First-principles data

Formula  Space group  Functional  Remark  Result
orthorhombic LiC(011)/tetragonal Rb<sub>2</sub>HgO<sub>2</sub>(001)  -  r2SCAN+rVV10  -  ideal work of separation 0.408 J/m^2; shortest interatomic distance across the interface 1.82 angstrom; interface dipole potential 2.21 eV
Au(111)/LiNbO<sub>3</sub>(11−20) (lithium niobate structure) stack  -  r2SCAN+rVV10  -  interface spacing 2.31 angstrom
half-Heusler ScPtSb  F-43m  a fit to the RPA's screening (on r2SCAN's bands)  -  inverse screening length 1.35 Å⁻¹
(11-2)-oriented SrGeS<sub>3</sub> surface  P2<sub>1</sub>/c, no. 14  r2SCAN+rVV10  -  γ<sub>surf</sub> 0.5 J/m^2
orthorhombic Sr<sub>2</sub>Ge(100)/cubic Si(100)  -  r2SCAN+rVV10  -  shortest interatomic distance across the interface 2.36 angstrom; interface dipole potential -2.39 eV
cubic BaSnO<sub>3</sub>(110) with an orthorhombic Sr<sub>3</sub>GeO(100) overlayer  -  r2SCAN+rVV10 with HSE06 band edges  -  valence band offset E<sub>v</sub>(Sr<sub>3</sub>GeO) − E<sub>v</sub>(BaSnO<sub>3</sub>) 3.34 eV; conduction band offset E<sub>c</sub>(Sr<sub>3</sub>GeO) − E<sub>c</sub>(BaSnO<sub>3</sub>) 1.42 eV
interface of Ge<sub>0.34375</sub>Si<sub>0.65625</sub> with Ge<sub>0.6875</sub>Si<sub>0.3125</sub>, strained to Si (001)  -  HSE06 + SOC  -  conduction band offset E<sub>c</sub>(Ge0.6875Si0.3125) − E<sub>c</sub>(Ge0.34375Si0.65625) 0.131 eV; valence band offset E<sub>v</sub>(Ge0.34375Si0.65625) − E<sub>v</sub>(Ge0.6875Si0.3125) -0.356 eV; calculated bandgap of Ge0.34375Si0.65625 0.875 eV; calculated bandgap of Ge0.6875Si0.3125 0.651 eV
Zn0.5Cd0.5Se/Cd0.625Mg0.375S0.375Se0.625 on Zn0.75Cd0.25Se(001)  -  HSE06 + SOC  -  conduction band offset E<sub>c</sub>(Cd<sub>0.625</sub>Mg<sub>0.375</sub>S<sub>0.375</sub>Se<sub>0.625</sub>) − E<sub>c</sub>(Zn<sub>0.5</sub>Cd<sub>0.5</sub>Se) 0.0775 eV; valence band offset E<sub>v</sub>(Zn<sub>0.5</sub>Cd<sub>0.5</sub>Se) − E<sub>v</sub>(Cd<sub>0.625</sub>Mg<sub>0.375</sub>S<sub>0.375</sub>Se<sub>0.625</sub>) 0.427 eV; calculated bandgap of Zn<sub>0.5</sub>Cd<sub>0.5</sub>Se 1.73 eV; calculated bandgap of Cd<sub>0.625</sub>Mg<sub>0.375</sub>S<sub>0.375</sub>Se<sub>0.625</sub> 2.24 eV
I222 Ag2BaSnSe4(010) on Fd-3m Ge(111)  -  r2SCAN+rVV10  -  ideal work of separation 1.14 J/m^2; shortest interatomic distance across the interface 2.46 angstrom; interface dipole potential 0.0868 eV
rhombohedral MgAl<sub>2</sub>Se<sub>4</sub>(0001)/rhombohedral NaErS<sub>2</sub>(0001)  -  r2SCAN+rVV10  -  ideal work of separation 0.261 J/m^2; shortest interatomic distance across the interface 3.24 angstrom; interface dipole potential 0.465 eV
Pm-3m Ni3Si(100) on Pm-3m KZnF3(100), fit 2  -  r2SCAN+rVV10  this method failed a lab check: work of separation  ideal work of separation 1.32 J/m^2
P63/mmc Li3P(0001) on R-3m RbHoSe2(0001)  -  r2SCAN+rVV10  -  ideal work of separation 0.417 J/m^2; shortest interatomic distance across the interface 2.54 angstrom; interface dipole potential 3.24 eV
P-3m1 HfSe2(0001) on C2/c Bi2Ti4O11(20-1)  -  r2SCAN+rVV10 with HSE06 band edges  -  valence band offset E<sub>v</sub>(HfSe<sub>2</sub>) − E<sub>v</sub>(Bi<sub>2</sub>Ti<sub>4</sub>O<sub>11</sub>) 0.833 eV; conduction band offset E<sub>c</sub>(HfSe<sub>2</sub>) − E<sub>c</sub>(Bi<sub>2</sub>Ti<sub>4</sub>O<sub>11</sub>) -1.73 eV
lanthanum disilicate (La<sub>2</sub>Si<sub>2</sub>O<sub>7</sub>)  P2<sub>1</sub>/c, no. 14  r²SCAN  -  electronic part of the relative permittivity at the r²SCAN level 3.21
Tl(0001)/V<sub>2</sub>C(111) (ζ-Fe2N structure) stack  -  r2SCAN+rVV10  -  ideal work of separation 1.84 J/m^2; W<sub>ad</sub> (capped at 2γ_metal) 0.938 J/m^2; Young contact angle θ<sub>Y</sub> 0 degrees; interface spacing 1.61 angstrom
1L-BN/1L-HfS<sub>3</sub>  -  HSE06 with r2SCAN's spin-orbit shift  -  calculated bandgap of HfS<sub>3</sub> 1.94 eV; calculated bandgap of BN 5.65 eV
Pm-3m LaCd(110) on F-43m ScPdSb(110)  -  r2SCAN+rVV10  this method failed a lab check: work of separation  ideal work of separation 1.95 J/m^2
cubic PoO<sub>2</sub>(110) with a cubic ZnS(110) overlayer  -  r2SCAN+rVV10 with HSE06 band edges  -  valence band offset E<sub>v</sub>(ZnS) − E<sub>v</sub>(PoO<sub>2</sub>) 0.791 eV
trigonal SiO<sub>2</sub>(10-11) with a tetragonal MnF<sub>2</sub>(100) overlayer, coincidence cell 2  -  r2SCAN+rVV10 with HSE06 band edges  -  valence band offset E<sub>v</sub>(MnF<sub>2</sub>) − E<sub>v</sub>(SiO<sub>2</sub>) 2.31 eV; conduction band offset E<sub>c</sub>(MnF<sub>2</sub>) − E<sub>c</sub>(SiO<sub>2</sub>) -0.741 eV
1L-ZrNBr/1L-MoSi<sub>2</sub>N<sub>4</sub>  -  r2SCAN+rVV10  -  binding energy per unit area 17.2 meV/Å²; interlayer separation 3.38 angstrom; interface dipole energy 0.0223 eV
I4/mmm Ca4Sb2O(001) on Fm-3m MgO(100)  -  r2SCAN+rVV10 with HSE06 band edges  -  valence band offset E<sub>v</sub>(Ca<sub>4</sub>Sb<sub>2</sub>O) − E<sub>v</sub>(MgO) 3.10 eV; conduction band offset E<sub>c</sub>(Ca<sub>4</sub>Sb<sub>2</sub>O) − E<sub>c</sub>(MgO) -2.22 eV
Fm-3m Cu(111) on R3c Ag3AsS3(11-20)  -  r2SCAN+rVV10  this method failed a lab check: work of separation  ideal work of separation 1.47 J/m^2
hexagonal Mg(10-11)/orthorhombic GeAsSe(001) interface, coincidence cell 2  -  r2SCAN+rVV10 with HSE06 band edges  this method failed a lab check: a barrier's change between two metals on one substrate  n-type barrier height 1.06 eV; p-type barrier height 1.22 eV
cubic ScPt<sub>3</sub>(110)/antifluorite Na<sub>2</sub>O(110) interface, coincidence cell 4  -  r2SCAN+rVV10 with HSE06 band edges  this method failed a lab check: a barrier's change between two metals on one substrate  n-type barrier height 1.08 eV; p-type barrier height 2.52 eV
In(101) on ZrO2(−111) (baddeleyite structure)  -  r2SCAN+rVV10  this method failed a lab check: a work of adhesion's change between two substrates  ideal work of separation 0.570 J/m^2; W<sub>ad</sub> (capped at 2γ_metal) 0.572 J/m^2; Young contact angle θ<sub>Y</sub> 83.8 degrees
face-centered cubic Pt(111)/cubic Rb<sub>2</sub>Te(111) interface, coincidence cell 2  -  r2SCAN+rVV10 with HSE06 band edges  this method failed a lab check: a barrier's change between two metals on one substrate  n-type barrier height 0.244 eV; p-type barrier height 2.28 eV
P63/mmc Cd(0001) on Pnma SrZnO2(001)  -  r2SCAN+rVV10  this method failed a lab check: work of separation  ideal work of separation 0.872 J/m^2
Cd deposited on AlP(110)  -  r2SCAN with HSE06 band edges  this method failed a lab check: a barrier's change between two contacts on one III–V crystal; this method failed a lab check: a barrier's change between two nitrides or other such compounds on Si or Ge  n-type barrier height 0.840 eV; p-type barrier height 1.42 eV
AlAs0.5P0.5/AlP on AlP(001)  -  HSE06 + SOC  -  conduction band offset E<sub>c</sub>(AlP) − E<sub>c</sub>(AlAs<sub>0.5</sub>P<sub>0.5</sub>) -0.0510 eV; valence band offset E<sub>v</sub>(AlAs<sub>0.5</sub>P<sub>0.5</sub>) − E<sub>v</sub>(AlP) 0.401 eV; calculated bandgap of AlAs<sub>0.5</sub>P<sub>0.5</sub> 1.90 eV; calculated bandgap of AlP 2.25 eV
bct In(001)/orthorhombic Nb<sub>3</sub>B<sub>4</sub>(101)  -  r2SCAN+rVV10  -  ideal work of separation 2.43 J/m^2; shortest interatomic distance across the interface 2.46 angstrom; contact potential across the interface -0.0707 eV
orthorhombic Rh<sub>2</sub>S<sub>3</sub>(001)/orthorhombic SrZrO<sub>3</sub>(001)  -  r2SCAN+rVV10  -  ideal work of separation 1.42 J/m^2; shortest interatomic distance across the interface 2.09 angstrom; interface dipole potential 1.77 eV
rhombohedral CaCN<sub>2</sub>(01-12) with a HfO<sub>2</sub>(010) [Pbca] overlayer  -  r2SCAN+rVV10 with HSE06 band edges  -  valence band offset E<sub>v</sub>(HfO<sub>2</sub>) − E<sub>v</sub>(CaCN<sub>2</sub>) -1.32 eV; conduction band offset E<sub>c</sub>(HfO<sub>2</sub>) − E<sub>c</sub>(CaCN<sub>2</sub>) -0.163 eV